{"formula": "B2CoW2", "sg": "Immm", "xc": "r2SCAN", "compression modulus [GPa]": 359}
{"formula": "LaO6TaTi", "sg": "Pna2_1", "xc": "r2SCAN", "compression modulus [GPa]": 176}
{"formula": "Mg2O6SbV", "sg": "R3", "xc": "r2SCAN+U", "compression modulus [GPa]": 185}
{"formula": "η2-CuAl", "sg": "C2/m", "xc": "r2SCAN", "compression modulus [GPa]": 127}